DFT results

Crystal, Space group, Method, Mass that the first step gives off as S [%]
NaAgS5, "P2/c, No. 13", r²SCAN, 11.0
Ag2SiS3, "P21/c, No. 14", r²SCAN+rVV10, 9.4
InSiS3, "P1, No. 1", r²SCAN, 26.8
AgMg2AlS4, "I-42m, No. 121", r²SCAN, 5.1